Computed values

Q: What does r2SCAN + Kubo-Greenwood on PBEsol geometries give for randomly distributed Al vacancies in cubic RuAl (ruthenium aluminide) (Pm3̄m) (6.1 defects per 100 total sites or 12% of Al sites, initial moments parallel, no phonons, isotropic average, spin-up and spin-down conductivities summed) (remark: spin mixing could raise it; this functional tends to overestimate metals' moments; relaxed without spin)?
A: The ρ_res is 43.1 μΩ cm and the specific residual resistivity of the defects ρ0/c is 7.0 μΩ cm per % of sites.